Q: What does r2SCAN+rVV10 give for the clean Ag(100) surface after uptake of 9.0 Cl atoms/nm² (surface area of 1.33 nm² per cell) (remark: a rebuilt layer, which a real surface needn't reach; from a provisional projection)?
A: The mean ICOHP before the modification step for the back bonds to silver that remain intact, at a lifted surface silver atom bonded to 3 of the added chlorine atoms is -0.77 eV and the bond-averaged ICOHP of the back bonds to Ag left intact by the modification (modified surface, outwardly displaced surface Ag bound to 3 added Cl) is -0.50 eV.